At the r2SCAN meta-GGA level, Nd2LuGa5O12 (I4122) shows a theoretical density of 6.95 g/cc and an energy above the convex hull of competing phases of 4 meV per atom.

At the r2SCAN+rVV10 level, As3 Br1 Pr2 Sr2 (R-3m) shows a theoretical density of 5.27 g/cc and an energy above the convex hull of competing phases of 18 meV per atom.

According to r2SCAN meta-GGA, O4 Si1 Zn2 (I-42m) has a theoretical density of 4.31 g/cc, an energy above the convex hull of competing phases of 30 meV per atom and a crystal binding energy relative to isolated atoms of 4.94 eV atom⁻¹. In experiments on O4 Si1 Zn2 (willemite, R-3), the density is 4 g/cm³ (specific gravity of mineral).

At the r2SCAN meta-GGA level, BiMg2GaO6 (R3) shows a theoretical density of 6.38 g/cc, an energy above the convex hull of competing phases of 18 meV per atom and a crystal binding energy relative to isolated atoms of 4.59 eV atom⁻¹.

According to r2SCAN meta-GGA, Ga4 N4 O1 Zn1 (Cmc21) has a theoretical density of 6.01 g/cc, an energy above the convex hull of competing phases of 4 meV per atom and a crystal binding energy relative to isolated atoms of 4.30 eV atom⁻¹.

At the r2SCAN meta-GGA level, B1 Ca2 Cl1 N2 (R-3m) shows a theoretical density of 2.44 g/cc, an energy above the convex hull of competing phases of -48 meV per atom and a crystal binding energy relative to isolated atoms of 5.29 eV atom⁻¹. When B1 Ca2 Cl1 N2 (orthorhombic) is measured, the density is 2.5 g/cm³ (from X-ray cell).

According to r2SCAN+U, O4 Rh1 V1 (P21) (non-spin-polarized) has a theoretical density of 6.04 g/cc.

According to r2SCAN+rVV10, Ba4PdSb2 (I-42d) has a theoretical density of 5.54 g/cc, an energy above the convex hull of competing phases of 54 meV per atom and a crystal binding energy relative to isolated atoms of 3.76 eV atom⁻¹.

According to r2SCAN+U, B2 Lu1 O6 V1 (R-3) has a theoretical density of 5.65 g/cc and an energy above the convex hull of competing phases of 12 meV per atom.

At the r2SCAN+rVV10 level, Bi2 Mg1 O4 (P42/mbc) shows a theoretical density of 7.60 g/cc, an energy above the convex hull of competing phases of 23 meV per atom and a crystal binding energy relative to isolated atoms of 4.42 eV atom⁻¹.

According to r2SCAN meta-GGA, NiAs-type VP has a theoretical density of 4.86 g/cc, an energy above the convex hull of competing phases of -65 meV per atom, a crystal binding energy relative to isolated atoms of 4.95 eV atom⁻¹ and a N(EF) of 0.38 per eV per atom. Measurements on it find a density of 4.7 g/cm³ (NiAs type, 298 K).

At the r2SCAN+rVV10 level, Ar2CrF10 (R-3m) shows a theoretical density of 2.50 g/cc, an energy above the convex hull of competing phases of 188 meV per atom and a crystal binding energy relative to isolated atoms of 1.97 eV atom⁻¹.

According to r2SCAN meta-GGA, Mo5As4Se (P-6m2) has a theoretical density of 8.76 g/cc, an energy above the convex hull of competing phases of 169 meV per atom, a crystal binding energy relative to isolated atoms of 4.42 eV atom⁻¹ and a N(EF) of 0.38 per eV per atom.

At the r2SCAN+rVV10 level, Ag1 In2 Na1 Se4 (P2/c) shows a theoretical density of 6.15 g/cc, an energy above the convex hull of competing phases of 12 meV per atom and a crystal binding energy relative to isolated atoms of 3.29 eV atom⁻¹.

At the r2SCAN meta-GGA level, Mg14Ti7O12N9 (P-3m1) shows a theoretical density of 4.16 g/cc, an energy above the convex hull of competing phases of 6 meV per atom, a crystal binding energy relative to isolated atoms of 5.65 eV atom⁻¹ and a N(EF) of 0.14 per eV per atom.

According to r2SCAN meta-GGA, Ge3 Mo2 Ti3 (P63/mcm) has a theoretical density of 7.25 g/cc, an energy above the convex hull of competing phases of 36 meV per atom, a crystal binding energy relative to isolated atoms of 5.14 eV atom⁻¹ and a N(EF) of 0.57 per eV per atom.

According to r2SCAN+rVV10, Al3 Co1 O6 (R3) has a theoretical density of 4.63 g/cc, an energy above the convex hull of competing phases of 26 meV per atom and a crystal binding energy relative to isolated atoms of 6.18 eV atom⁻¹.

At the r2SCAN meta-GGA level, Cd2SeS (P3m1) shows a theoretical density of 5.15 g/cc, an energy above the convex hull of competing phases of 8 meV per atom and a crystal binding energy relative to isolated atoms of 2.69 eV atom⁻¹.

At the r2SCAN+rVV10 level, ordered Mg0.5Zn0.5Se (P-4m2) shows a theoretical density of 4.25 g/cc, an energy above the convex hull of competing phases of 30 meV per atom and a crystal binding energy relative to isolated atoms of 3.35 eV atom⁻¹.

At the r2SCAN meta-GGA level, O6 Sb1 Sn2 (P42/mnm) shows a theoretical density of 6.67 g/cc, an energy above the convex hull of competing phases of 108 meV per atom, a crystal binding energy relative to isolated atoms of 4.54 eV atom⁻¹ and a N(EF) of 0.23 per eV per atom.

At the r2SCAN+rVV10 level, ordered KMg0.5Zn0.5HF2 (I4/mmm) shows a theoretical density of 3.20 g/cc and a crystal binding energy relative to isolated atoms of 3.64 eV atom⁻¹.

According to r2SCAN+D4, Br1 C1 Y1 (C2/m) has a theoretical density of 4.60 g/cc and a N(EF) of 0.24 per eV per atom.

At the r2SCAN meta-GGA level, Co1 H3 Lu1 (Cmcm) shows a theoretical density of 9.13 g/cc, an energy above the convex hull of competing phases of 15 meV per atom and a crystal binding energy relative to isolated atoms of 3.75 eV atom⁻¹.

According to r2SCAN+rVV10, B1 S8 W3 (Pmc21) has a theoretical density of 5.29 g/cc, an energy above the convex hull of competing phases of 26 meV per atom and a crystal binding energy relative to isolated atoms of 5.45 eV atom⁻¹.